First-principles data

- a-InGaZnO₄ (cooling rate 270 K/ps), In atom (bonded to 5 O; 3.42 Å from the defect) at an O vacancy holding two H (charge +2; as one H on metal and a hydroxyl; the missing O was bonded to 1 In, 1 Ga and 2 Zn; nearest metals Ga at 1.8 Å, In at 2.1 Å, Zn at 2.4 Å, Zn at 2.5 Å and In at 3.5 Å): HSE06 on r²SCAN geometries (remark: such values missed their lab check, which had only other elements; a learned potential made the glass) quadrupole coupling constant C_Q of ¹¹⁵In -106 MHz